Computed values

crystal, symmetry, case, theory, remark, result
AgAlTe2, #122, -, r2SCAN, -, total magnetic moment per atom 0.00 μB per atom
Sr4AlTi3O12, Im-3m, -, r2SCAN, the magnetic order is undecided, total magnetic moment per atom 0.05 μB per atom
AuPd2Zr6, #139, (110) surface plane, r2SCAN, -, surface energy σ 1.83 J m-2
As4Mo4Nb, #87, -, r2SCAN, -, shear elastic modulus 92 GPa; Young's modulus 232 GPa
RbWF6, R-3, "(11-20) surface, slab: large", the study of adsorption in HSE06 (starting from r²SCAN's structures), -, H adsorption energy (HSE06) 0.66 eV
BiCuO2, #15, -, r²SCAN+U+rVV10, -, volume per atom 16.4 Å³/atom
BInMo, #63, -, r²SCAN+rVV10, -, total magnetic moment per atom 0.00 μB per atom
Cu2PdRhSb4Sn8, #139, -, r2SCAN, -, volume per atom 23.9 Å³/atom
O48PSi22Tc, #5, -, r2SCAN, -, volume per atom 12.6 Å³/atom
CuO3Ta, #167, -, PBEsol, -, compression modulus 237 GPa
Au3K2O8Si4, #191, -, r2SCAN, -, ΔHf -2.19 eV per atom
BeGa2P4Sn, #82, -, r²SCAN+rVV10, -, compression modulus 86 GPa